Calculated properties

Calculations on an O atom (bonded to 1 In and 2 Ga; 2.14 Å from the defect) at interstitial H (charge +1; as a hydroxyl; nearest metals Ga at 2.4 Å, Ga at 2.4 Å, Ga at 3.0 Å, Ga at 3.1 Å and In at 3.4 Å) in amorphous In-Ga oxide (In:Ga = 1:2) with LAK on r2SCAN geometries (remark: such values missed their lab check; a learned potential made the glass) yield a C_Q (e²qQ/h) of ¹⁷O of 2.83 MHz.

Calculations on the (H_i–Be_Al) defect complex in AlN (in the q = 0 charge state) with r2SCAN meta-GGA (remark: such values missed their lab check) yield an average initial-state N 1s core-level shift (CLS, binding-energy scale) from pristine bulk for 3 atoms in the shell 1.9 Å from the defect center, lower in value of the shell's 2 environments of -0.17 eV, an initial-state ΔEB(N 1s) w.r.t. perfect crystal (one atom at r = 1.9 Å from defect center, higher-valued of 2 site types at this r) of 0.63 eV, an initial-state N 1s core-level binding energy shift relative to the pristine crystal for an atom 3.3 Å from the defect center of 0.14 eV and an initial-state contribution to the N 1s XPS binding-energy shift from the pristine crystal, averaged over 2 atoms 3.7 Å from the defect centre of -0.08 eV.